First-principles data

K<sub>2</sub>PtTe<sub>2</sub> (space group Immm, #71) was studied in HSE06, where its theoretical band gap equals 1.54 eV.
Rb5Br7 (space group P2/m) (start: HSE06) was studied in G0W0@HSE06, where its least direct gap by G0W0 from HSE06 equals 5.31 eV and its excess of the least direct gap over the band gap by G0W0 from HSE06 equals 0.03 eV.
Within phonons alone in PBEsol, at 300 K, Rh<sub>2</sub>Sb (space group Fm-3m, #225) is found to have a mean free path of electrons at 300 K of 22.1 nm.
Within r2SCAN, Ta<sub>4</sub>Rh<sub>3</sub>B<sub>3</sub> (space group Pm-3m, #221) is found to have a formation energy of -0.26 eV per atom.
Within PBEsol, CsV<sub>3</sub>Sn<sub>3</sub>Sb<sub>2</sub> (space group P3m1, #156) is found to have a net magnetic moment of 0.00 μB per atom.
Li<sub>4</sub>PrZnSb<sub>3</sub> (space group R3m, #160) was studied in r2SCAN+rVV10, where its density equals 4.99 g/cm³ and its energy above competing phases equals 27 meV/atom.
AgCNO (space group Cmcm, #63) was studied in optB86b-vdW, where its formation energy equals 0.34 eV per atom.
Within r2SCAN, LiCaAlF6 (space group P-31c) is found to have a bulk modulus of 75 GPa.